Simulation summary

| Compound | System | Method | Remark | Result |
|---|---|---|---|---|
| reaction Ru(cymene)(chd)* → Ru(cyclo[C(C(CH3)2)CHCHC(CH3)CHCH])(chd)* + H* on Ru(0001) precovered with 5.7 NH per nm² | 1.59 nm² cell, chd: 1,3-cyclohexadiene, cymene: p-cymene | harmonic transition-state theory on r2SCAN+rVV10//rev-vdW-DF2 | the same calculation in rev-vdW-DF2 missed its lab check on clean surfaces' barriers; the barrier may be too high, as the path starts above the reactants' lowest state; may be too fast, as any rise to the separated fragments isn't counted | log10 of the forward rate constant in s⁻¹ (200 °C) 8.1; log10 of the forward rate constant in s⁻¹ (300 °C) 8.9; log10 of the forward rate constant in s⁻¹ (400 °C) 9.5 |
| surface reaction CHC(C)O_ads → CC(C)O_ads + H_ads on single-crystal Mo(321) | - | harmonic transition-state theory on optB88-vdW//rev-vdW-DF2 | the same calculation in rev-vdW-DF2 missed its lab check on barriers | log10 of the forward rate constant in s⁻¹ (200 °C) 3.5; log10 of the forward rate constant in s⁻¹ (300 °C) 5.2; log10 of the forward rate constant in s⁻¹ (400 °C) 6.5; log10 of the backward rate constant in s⁻¹ (300 °C, per site at unit coverages) 4.4 |